Calculated properties

At the N12 level, tetragonal yttrium dicarbide (I4/mmm) (-2% uniaxial strain along [110]) shows a lowest ω$_{opt}$(Γ) (< 0 if imaginary) of 323.9 cm⁻¹.